Calculated properties

SmP₅O₁₄ (space group P2₁/c)
functional: r²SCAN
electron effective mass: 0.56 m0

CsTlCdCl6 (space group P312)
functional: r2SCAN+rVV10
calculated energy band gap: 2.91 eV

HgCuNa₂Br₆ (space group P1)
functional: r2SCAN+U+rVV10
Vzz(Cu): -9.44 ×10²¹ V/m²
Cu quadrupolar asymmetry parameter ηQ: 0.02
Cu quadrupolar coupling magnitude: 50.2 MHz
highest NQR transition frequency for Cu: 25.1 MHz

CsTh₂P₃O₁₂ (space group C2/c)
functional: r²SCAN
bulk modulus K: 98 GPa